First-principles data

Q: What does r2SCAN-D4//ωB97X-D3(BJ) give for gaseous Ir(NMe2) (name: (dimethylamido)iridium) (remark: not checked against measurements; a ground state's spin is unsure)?
A: The adiabatic IP is 7.22 eV.

Q: What does ωB97M-V//ωB97X-D3(BJ) give for gaseous PbOF (name: fluorooxolead) (remark: not checked against measurements; a ground state's spin is unsure)?
A: The adiabatic IP is 9.78 eV.

Q: What does ωB97M-V//ωB97X-D3(BJ) give for gaseous PtOBr2 (name: dibromooxoplatinum) (remark: not checked against measurements; a ground state's spin is unsure)?
A: The adiabatic IP is 9.61 eV, the vertical electron affinity is 3.69 eV and the EA_adiab is 3.90 eV.

Task: estimate the B2GP-PLYP-D3(BJ)//ωB97X-D3(BJ) result for gaseous V(NEtMe)3 (name: tris(ethylmethylamido)vanadium) (remark: not checked against measurements; spin-contaminated).
Answer: adiabatic IE with rearrangement upon ionization 5.36 eV

Task: estimate the r2SCAN-D4//ωB97X-D3(BJ) result for gaseous C4F10 (name: decafluorobutane).
Answer: adiabatic IP 11.52 eV

Q: What does ωB97M-V//ωB97X-D3(BJ) give for gaseous In(SiMe3) (name: (trimethylsilyl)indium) (remark: not checked against measurements)?
A: The adiabatic IP is 6.32 eV.

Task: estimate the ωB97M-V//ωB97X-D3(BJ) result for gaseous W(C6H6)(CO) (name: (benzene)(carbonyl)tungsten) (remark: not checked against measurements).
Answer: adiabatic IP 6.33 eV

Q: What does CCSD(T)//ωB97X-D3(BJ) give for gaseous GeBr4 (name: germanium tetrabromide) (remark: not checked against measurements)?
A: The adiabatic IP is 10.36 eV, the vertical electron affinity is 1.19 eV, the EA_adiab is 2.15 eV and the anion vertical electron detachment energy (VEDE) is 3.28 eV.

Q: What does ωB97M-V//ωB97X-D3(BJ) give for gaseous MoO2 (name: molybdenum dioxide)?
A: The adiabatic IP is 8.63 eV.

Q: What does CCSD(T)//ωB97X-D3(BJ) give for gaseous CrBr3 (name: chromium tribromide) (remark: not checked against measurements; a large triples correction; a ground state's spin is unsure)?
A: The adiabatic IP is 9.60 eV.

Task: estimate the B2GP-PLYP-D3(BJ)//ωB97X-D3(BJ) result for gaseous TaI5 (name: tantalum pentaiodide) (remark: not checked against measurements).
Answer: adiabatic IE with rearrangement upon ionization 8.09 eV and EA_adiab 2.80 eV

Task: estimate the ωB97M-V//ωB97X-D3(BJ) result for gaseous SiBr2I2 (name: dibromodiiodosilane) (remark: not checked against measurements).
Answer: adiabatic IE with rearrangement upon ionization 9.34 eV, vertical electron affinity 0.50 eV, EA_adiab 1.64 eV and anion vertical electron detachment energy (VEDE) 2.79 eV